Compound & Case & Method & Remark & (+1/0) charge transition level above the VBM of Al$_{0.25}$Ga$_{0.75}$N [eV] \\
\hline
oxygen vacancy (V_O) in the vicinity of the Al$_2$O$_3$/Al$_{0.25}$Ga$_{0.75}$N(0001) interface & depth 3.1 Å in a-Al$_2$O$_3$ from interface 1 with the Ga face (0001) of Al$_{0.25}$Ga$_{0.75}$N, site with 3 Al neighbours & r2SCAN & one site in one model; a metastable level in HSE06; the same calculation in HSE06 missed its lab check & 2.13 \\